adsorbed SiHCH3 on the Si-terminated (011) facet of IrSi (axes chosen so that b < a < c) / rev-vdW-DF2 (remark: this method missed its lab check) / formation energy (against CH4(g), SiH4(g) and H2(g)) -1.24 eV